Simulation summary

Compound & Space group & Functional & Computed maximum gap around the Fermi energy [eV] & Computed ε(lowest unoccupied) − ε(highest occupied) [eV] \\
\hline
Sr4BiBr5 & C2/m & DFT-HSE06 & 1.900 & 1.900 \\